Q: What does HSE06 on r2SCAN geometries give for an O atom (bonded to 2 Ga and 1 Zn; 3.75 Å from the defect) at interstitial H (charge +1; as a hydroxyl; nearest metals Ga at 2.4 Å, Zn at 2.6 Å, Ga at 2.6 Å, Ga at 3.1 Å and Zn at 3.1 Å) in amorphous InGaZnO4 (remark: such values missed their lab check; a learned potential made the glass; the sign means little, as η is near 1)?
A: The C_Q(¹⁷O) is 3.86 MHz.